First-principles data

Crystal  Space group  Functional  Average volume per atom [Å^3/atom]
Ac2MgGeO6  R32  HSE06  12.2
Ba23Pt11Au2O36  Pm  r²SCAN  17.8
Hf3NbFe4Sn4  P-43m  r²SCAN  19.6
BaRhSi  P2_13  r²SCAN  24.4